DFT results

When the (100) surface of SrO3 (space group Aea2) (14.7 Å film) is calculated with r²SCAN, the theoretical band gap is 2.8 eV.

When Cs2K2Na4Se3Te (space group Pm) is calculated with HSE, the theoretical band gap is 2.6 eV.

When a nanosheet of Ga3In3STe5 (space group Cm) (2 layers thick) is calculated with HISS, the theoretical band gap is 1.9 eV.

We ran HISS on the (110) surface plane of HfIr2Sc (space group P4/mmm) (4.4-Å-thick slab) and found that its theoretical band gap is 0.0 eV.

When the (100) surface plane of Rh2YZn2 (space group P4/mbm) (14.4-Å-thick slab) is calculated with r²SCAN-L, the theoretical band gap is 0.0 eV.

When the (110) surface plane of AlNbTiW (space group F-43m) (6.7-Å-thick slab) is calculated with HSE, the theoretical band gap is 0.0 eV.

We ran PBEsol+DMFT on a nanosheet of NiPd3Se8 (space group C2/m) (2 layers thick) and found that its theoretical band gap is 0.0 eV.

We ran r²SCAN on the (10-10) surface of Mg4Rh2Ag3 (space group P-3m1) (15.4 Å film) and found that its theoretical band gap is 0.0 eV.

When the (001) surface plane of Hf5Ir6Mg (space group Immm) (19.6-Å-thick slab) is calculated with HSE, the theoretical band gap is 0.0 eV.

When the (010) surface plane of AgNi3Sn3 (space group Cm) (10.2-Å-thick slab) is calculated with HSE, the theoretical band gap is 0.0 eV.

We ran GGA-PBEsol on CaFeO8PtSr3 (space group Amm2) and found that its theoretical band gap is 0.0 eV.

When the (100) surface plane of ClIRb (space group P-1) (18.3-Å-thick slab) is calculated with HSE, the theoretical band gap is 3.0 eV.